Simulation summary

crystal & symmetry & system & method & remark & result \\
\hline
orthorhombic CuInSn & Fmm2 & - & r2SCAN meta-GGA & - & electronic DOS in a window of about ±0.4 eV centered on the Fermi energy 0.333 states/eV per atom; total-energy difference E − E(ordered P42/mmc) 1.631 meV per atom \\
orthorhombic TiNbCo3Al3 & Pmm2 & - & r2SCAN meta-GGA & doubtful & crystallographic density Dx 5.972 g/cm3; mean nearest-neighbor separation 2.513 Å; a 2.917 Å; b-axis lattice constant 4.327 Å; c lattice constant 8.779 Å; mean bond length between the Co site and its 14 nearest neighbours 2.782 Å \\
cubic HfRu3C & Pm-3m & +1.6% biaxial strain in the (110) plane, other dimensions held & LAK & - & electronic DOS in a window of about ±0.2 eV centered on the Fermi energy 0.274 states/eV per atom \\
tetragonal VAu7 & I4/mmm & - & DFT (PBEsol) & - & V/N 16.7 A^3/atom \\